Calculated properties

1. Cu4Zn3 in I4/mmm: r2SCAN (remark: elastically unstable) density 8.63 g/cm³
2. Rb2LiNd(BO3)2 in Pbcm: r2SCAN density 4.18 g/cm³
3. La2SnSi2 in Cmmm: r2SCAN (remark: elastically unstable) density 5.89 g/cm³
4. Sr2ZnF6 in Cmce: r2SCAN density 4.68 g/cm³
5. ZrTe3 in Cmcm: r2SCAN+rVV10 (remark: elastically unstable) density 6.57 g/cm³ [measured: ZrTe3 (P21/m): density 6970 kg/m³]
6. Ba6Ag2Ga in Fmmm: r2SCAN+rVV10 density 4.78 g/cm³
7. MgTi2In3 in P4/mmm: r2SCAN density 6.42 g/cm³
8. TiTaV2Ge2 in P4mm: r2SCAN density 8.75 g/cm³
9. HfWO4 in Cmmm: r2SCAN+U density 9.68 g/cm³
10. Zr2Ag4Zn3 in Fmmm: r2SCAN (remark: elastically unstable) density 8.85 g/cm³
11. TlRh(SO4)2 in C2/m: r2SCAN density 4.90 g/cm³
12. AgAuSn2Se4 in Fmm2: r2SCAN+rVV10 density 6.60 g/cm³
13. MgPt2Zn5 in Immm: r2SCAN (remark: elastically unstable) density 9.51 g/cm³
14. Ag3CuO2 in R-3m: r2SCAN density 7.00 g/cm³
15. LaSn2Bi2 in Cmcm: r2SCAN+rVV10 density 8.94 g/cm³
16. SrLa(AsO4)2 in I-4: r2SCAN density 5.13 g/cm³
17. Ba2Sc2As2O in I4/mmm: r2SCAN density 4.46 g/cm³
18. Ca(BF4)2 in C2/c: r2SCAN density 2.10 g/cm³
19. Ti2CoNi9 in P4/mmm: r2SCAN density 8.46 g/cm³
20. MgIrCl6 in C2: r2SCAN+rVV10 density 3.90 g/cm³
21. AlTiTaO6 in P42nm: r2SCAN density 6.29 g/cm³
22. La3RhSn5 in P-62m: r2SCAN density 7.47 g/cm³
23. HfZrAu4 in P4/mmm: r2SCAN (remark: elastically unstable) density 15.8 g/cm³
24. K2TiBr4Cl2 in C2/m: r2SCAN+rVV10 density 3.35 g/cm³